DFT results

| formula | symmetry | theory | remark | calculated band gap on the k-point mesh, which may exceed the true gap (0 if below 0.1 eV) [eV] |
|---|---|---|---|---|
| Fe6TbGe4 | P-6m2 | PBE | 4f levels left out | 0.00 |
| Li2CoGaF7 | Imma | PBE+U | - | 3.32 |
| Gd2SrSe4 | I-42d | PBE+U | - | 1.81 |
| VFeBa4O8 | Cmmm | r2SCAN | - | 0.77 |
| V2CaSi2O8 | P-3c1 | PBE+U | - | 2.53 |
| NiPbLiF6 | P-31c | PBE+U | - | 0.00 |
| Mn2LuBaO6 | Cmmm | r2SCAN | - | 0.00 |
| Co22B6Sb | Fm-3m | PBE | - | 0.00 |
| CoLiNa4O4 | Pmn21 | r2SCAN | - | 0.99 |
| Co7Dy2BC2 | P6/mmm | PBE | 4f levels left out | 0.00 |
| K3VSi2O7 | Cmcm | r2SCAN | - | 0.00 |
| BaHo2FeS5 | I4/mcm | PBE | 4f levels left out | 0.00 |
| Mg6Cu16Si7-type Ni16Zr6Ge7 | - | PBE | - | 0.00 |
| Rh2Eu2ErGe2 | Pbcm | PBE+U | 4f levels left out | 0.00 |
| Ga2Fe6YGe4 | Cmcm | PBE | - | 0.00 |
| Ba2Co3AgO6 | Fmmm | r2SCAN | - | 0.57 |
| Al13Pd7Mn6 | R-3 | PBE | - | 0.00 |
| Sr5Co2CrO10 | Cm | PBE+U | - | 0.57 |
| V2Mg4O9 | P-3c1 | PBE+U | - | 2.22 |
| NiFe3Zr2 | P63/mmc | PBE | - | 0.00 |
| FeKAsO4 | P212121 | PBE+U | - | 2.43 |
| Pb9Mn4Ho11 | Cmmm | PBE | 4f levels left out | 0.00 |
| sigma-Ni2P2O7 | P21/c | r2SCAN | - | 2.88 |
| MnV3P4O16 | Pm | PBE+U | - | 0.50 |